First-principles data

(11-20) S2TlY surface [R-3m], 7.9 Å film by vdW-DF-C09 → surface energy 0.90 J/m^2
(110) 3C-carborundum surface, 9.2 Å film, hydrogen-capped by PBE (remark: doubtful: it includes the strain energy of another functional's geometry) → E_surf with the bulk solid and H2 molecules as reference states -0.074 J/m^2
GeS4Sc2 [I-4m2] by HSE06 → computed min. direct gap 1.661 eV
gold (Au) [Fm-3m], (001) face, 6.2 Å film by rSCAN (remark: doubtful: it includes the strain energy of another functional's geometry) → surface energy 1.06 J/m^2 [lab value: Au (Fm-3m): mean surface energy 1.37 J/m²]